{"formula": "Ag4BrCl6", "sg": "Cm", "xc": "HSE06", "computed energy band gap [eV]": 0.3}
{"formula": "Ta2NiAl3", "sg": "R-3m, rhombohedral", "xc": "r²SCAN", "computed energy band gap [eV]": 0.0}
{"formula": "Rb2NpI2Br4", "sg": "C2/m, monoclinic", "xc": "r2SCAN+rVV10", "computed energy band gap [eV]": 1.3}
{"formula": "SrPuO5", "sg": "C2/c, monoclinic", "xc": "HSE06", "computed energy band gap [eV]": 2.3}
{"formula": "BaSm2O4", "sg": "Pnma, orthorhombic", "xc": "HSE06", "remark": "4f levels left out", "computed energy band gap [eV]": 4.6}
{"formula": "Ag7VF12", "sg": "R-3", "xc": "r²SCAN", "computed energy band gap [eV]": 0.2}
{"formula": "ScO", "sg": "Pmmn", "xc": "HSE06", "computed energy band gap [eV]": 0.0}
{"formula": "K3Tb2ScS6", "sg": "C2/m", "xc": "HSE06", "remark": "4f levels left out", "computed energy band gap [eV]": 3.0}